Simulation summary

crystal  symmetry  case  expt.  method  result
hcp Ag  P63/mmc  started as hcp  Ag (fcc, Fm-3m): bulk modulus = 100 GPa  PET-OMAD-S (machine-learned potential)  bulk modulus B 115 GPa
NaLiNb2O6  R3  -  -  DFT-PBEsol  mass per unit volume 4.352 g/cm3; average nearest-neighbor distance ⟨d_NN⟩ 1.962 Å; a 5.273 Å; unit-cell parameter c 14.82 Å; average distance between Li and its 6 nearest neighbours 2.239 Å; average distance between Na and its 6 nearest neighbours 2.358 Å